[HSE] monoclinic ordered Mg0.2Zn0.8Se0.2Te0.5S0.3 (space group Pm, #6) (remark: doubtful: it includes the strain energy of another functional's geometry): MgZn4SeTe4–MgZn4SeS4 mixing energy (R3m endmembers as reference) = 18.05 meV atom⁻¹